{"formula": "rhombohedral InO6V3", "sg": "R3, no. 146", "xc": "MACE-MPA-0 (machine-learned potential)", "K_0 [GPa]": 186}
{"formula": "PtB", "sg": "I41/amd", "case": "on the lattice of NiB", "xc": "DFT-PBEsol", "D(E) averaged from about 0.2 eV below to about 0.2 eV above E_F [states/eV per atom]": 0.266}
{"formula": "cubic InPd2Zn", "sg": "Fm-3m, no. 225", "xc": "HISS", "volume [Å3/atom]": 15.8}
{"formula": "orthorhombic BaP4Ru4Sr", "sg": "Cmmm, no. 65", "xc": "MACE-MPA-0 (machine-learned potential)", "ΔE_f [eV/atom]": -0.93}
{"formula": "rhombohedral AlIn2N5Sc2", "sg": "R3m, no. 160", "xc": "mTASK", "effective mass of electrons [m_0]": 0.63}
{"formula": "tetragonal SiTi2", "sg": "I4/mcm, no. 140", "xc": "DFT-HSE06", "remark": "without LO-TO splitting", "highest phonon wavenumber at q = 0 (without LO–TO splitting) [cm-1]": 465}
{"formula": "monoclinic BC3Nb3Ta", "sg": "Cm, no. 8", "xc": "DFT-PBEsol", "ΔE_f [eV/atom]": -0.25}
{"formula": "tetragonal Mg2Ta2Ti", "sg": "I4/mmm, no. 139", "xc": "DFT-HSE06", "lowest Γ-point phonon frequency excluding acoustic modes (imaginary reported as negative) [cm-1]": 49.13}
{"formula": "orthorhombic MgSc2Zr", "sg": "Pmmm, no. 47", "xc": "DFT-PBEsol", "K_0 [GPa]": 58}
{"formula": "tetragonal As5Ga6Sb", "sg": "P-4m2, no. 115", "xc": "r2SCAN+D3(BJ)-ATM", "volume [Å3/atom]": 23.4}
{"formula": "hexagonal Mg2NiSi", "sg": "P6_3/mmc, no. 194", "xc": "MACE-MPA-0 (machine-learned potential)", "ΔE_f [eV/atom]": -0.28}
{"formula": "trigonal AlF6K2", "sg": "P-3m1, no. 164", "xc": "DFT (LDA)", "volume [Å3/atom]": 12.5}